{"compound": "triclinic O12Al12F48", "space_group": "No. 2", "method": "r2SCAN+rVV10", "remark": "the magnetic order is undecided", "net magnetic moment μ [μB per atom]": 0.00}